Computed values

Li4Zn3 (P6/mmm) by rMS-RPBEl -> density of states within about 0.2 eV of the Fermi level 0.333 states/eV per atom
Mg3Pd4Ga2 (P-3m1), biaxially strained by -2.4% in the (0001) plane by LDA -> density of states within about 0.2 eV of the Fermi level 0.373 states/eV per atom
MgCuSTe (P4/mmm), at 3 GPa by AM05 -> density of states within about 0.2 eV of the Fermi level 0.394 states/eV per atom, mean Fermi velocity 5.572 10⁵ m/s
TiPdGeSi (Pmn21) by LDA -> density of states within about 0.2 eV of the Fermi level 0.359 states/eV per atom
Sc3Au2Zn2Ge2 (Cm) by r²SCAN -> density of states within about 0.2 eV of the Fermi level 0.528 states/eV per atom, shear modulus (Hill average) 46.48 GPa, Young's modulus (Hill average) 120.9 GPa, Poisson's ratio (Hill average) 0.301, longitudinal speed of sound in a polycrystal 4.444 km/s, transverse speed of sound in a polycrystal 2.372 km/s
Au2Pd3NiIn2 (Amm2) by r²SCAN -> density of states within about 0.2 eV of the Fermi level 0.322 states/eV per atom
HfVAg (P4/nmm) by GGA-PBEsol -> density of states within about 0.2 eV of the Fermi level 0.980 states/eV per atom, shear modulus (Hill average) 36.03 GPa, Young's modulus (Hill average) 99.82 GPa, elastic constant C11 200.5 GPa, elastic constant C12 106.1 GPa, elastic constant C13 130.9 GPa
alpha-elemental tin (Fd-3m) by LDA (VWN) -> density of states within about 0.2 eV of the Fermi level 0.088 states/eV per atom
Bi4Sb3Se (Pm) by OFR2 -> density of states within about 0.2 eV of the Fermi level 0.526 states/eV per atom
Mn2InGe (P4/mmm) by GGA-PBEsol -> density of states within about 0.2 eV of the Fermi level 0.601 states/eV per atom, mean Fermi velocity 3.062 10⁵ m/s, spin polarisation near the Fermi level -18.43 %, largest spin moment on one atom 1.950 μB
Sc4PtAu2Ga (R-3m), with the lattice vectors of Sc4PtCu2Ga by HSE12s -> density of states within about 0.2 eV of the Fermi level 0.461 states/eV per atom
SmYCo (Immm) by SOGGA (remark: doubtful) -> density of states within about 0.2 eV of the Fermi level 3.676 states/eV per atom, spin polarisation near the Fermi level 78.40 %, largest spin moment on one atom 5.535 μB